Calculated properties

1. RuAsP [P2/m]: PBEsol formation energy -0.52 eV per atom
2. La₄SbP₂S [P2/m, monoclinic]: PBEsol formation energy -1.65 eV per atom
3. CsMoSeO₆ [P312, trigonal]: PBEsol formation energy -1.51 eV per atom
4. YSc₂Al₂N₅ [R3m, rhombohedral]: SevenNet-0 (machine-learned potential) formation energy -1.48 eV per atom
5. Sc5Ga3N8 [P2/m]: PBEsol formation energy -1.33 eV per atom
6. TaGaO2 [R-3m]: r2SCAN formation energy -1.79 eV per atom
7. V₃Rh₃Co₂ [Immm, orthorhombic]: PET-OMat-S (machine-learned potential) formation energy -0.27 eV per atom
8. Mg₂CrN₃ [C2/c, monoclinic]: PBEsol formation energy -0.73 eV per atom
9. Sn₂GeSi [R3m, rhombohedral]: HSE06 (remark: doubtful: it includes the strain energy of another functional's geometry) formation energy 0.13 eV per atom
10. V2Sn3Se10 [C2/m]: rVV10 formation energy -0.38 eV per atom
11. CdInAsTe [R3m, rhombohedral]: PBEsol formation energy -0.25 eV per atom
12. ZnRhH₆ [R-3, rhombohedral]: HSE06 (remark: doubtful: it includes the strain energy of another functional's geometry) formation energy 0.27 eV per atom